Calculated properties

## SrTiF6 (R-3m)
DD-RSH-CAM results
calculated band gap: 10.85 eV

## monoclinic La2ScPdO6 (C2/m), N-for-O substitution (4-fold site), substituted fraction x = 1/18
HSE06 results
remark: doubtful: the cells may differ in a second way, such as a distortion that only some of them made, so their differences needn't come from the stated change
density of states within about 0.4 eV of the Fermi level: 0.005 states/eV per atom

## orthorhombic Y4AlS3 (Cmmm), neutral vacant Al site, 32-atom supercell
r2SCAN results
density of states within about 0.4 eV of the Fermi level: 0.391 states/eV per atom

## orthorhombic Ca3InN3 (Cmcm), (001) surface, 10.0 Å thick layer
r2SCAN results
surface energy: 0.68 J/m2

## monoclinic VB3 (C2/m), (001) surface, 16.5 Å thick layer
PET-OMat-S (machine-learned potential) results
surface energy: 3.12 J/m2

## MgLaCu2Al (I-4m2)
PBEsol results
density of states within about 0.4 eV of the Fermi level: 0.758 states/eV per atom

## monoclinic Pd8AgGa2 (C2/m)
PBEsol results
volume: 14.6 Å³/atom

## MoP2 (Cmc21)
HSE06 results
density of states within about 0.4 eV of the Fermi level: 0.120 states/eV per atom

## tetragonal FeCoNi3 (I4mm), (100) surface, 7.4 Å thick layer
PBEsol results
surface energy: 2.81 J/m2

## PtS2 (P63mc), sheet, 2 layers
r²SCAN+D3(BJ) results
mean distance to the nearest neighbour: 2.385 Å
height between the outermost atoms: 7.844 Å
mean spacing of the layers: 5.361 Å

## Nb14VPt (P4/mmm), neutral Nb vacancy (site 4 of 5), 32-atom cell, from the pure elements
PET-OMat-S (machine-learned potential) results
defect formation energy: 2.86 eV

## trigonal Ti2TaRu6Al3 (P-3m1), neutral vacant Al site (site 2 of 2), 36-atom supercell
r²SCAN+SOC results
density of states within about 0.4 eV of the Fermi level: 0.709 states/eV per atom

## orthorhombic InPS3 (Immm)
PBEsol results
volume: 22.5 Å³/atom

## Ba2NiF6 (P-3m1), (10-10) surface, 9.9 Å film
HSE12s results
calculated band gap: 6.26 eV

## monoclinic Pd6Au2Ag (C2/m)
HSE06 results
remark: doubtful: it includes the strain energy of another functional's geometry
energy of formation: -0.09 eV/atom

## orthorhombic Ca8Bi3AsO2 (Amm2)
PBEsol results
energy of formation: -1.62 eV/atom